formula	case	functional	remark	d_TS(C–H) of the bond cleaved in the reaction [Å]	lower bound on the imaginary frequency of the transition state [cm^-1]
clean Cu(111)	reaction Si(OH)(OtBu)3 → C12H27O4Si* + H* (by C-H scission; Si(OH)(OtBu)3 = tris(tert-butoxy)(hydroxy)silane), 1.48 nm² cell	r2SCAN+rVV10	-	1.75	906
pristine cubic TaN(100), distorted	reaction Hf(NEtMe)4 → C12H31HfN4* + H* (by C-H scission, on the surface's metal atoms; Hf(NEtMe)4 = tetrakis(ethylmethylamido)hafnium), 1.54 nm² cell	r2SCAN+rVV10	a structure isn't fully relaxed; the ideal slab's distortion is peculiar to this cell	1.57	1096